First-principles data

amorphous In-Ga-O with In:Ga = 1:2, 24 In atoms, defect-free quenched configuration #3 | r2SCAN (remark: not checked against measurements; a learned potential made the glass) | σ of the initial-state In 1s CLS over atoms: 0.27 eV | minimum minus mean In 1s binding energy in the initial-state approximation: -0.65 eV | maximum initial-state In 1s binding-energy shift relative to the mean over these atoms: 0.40 eV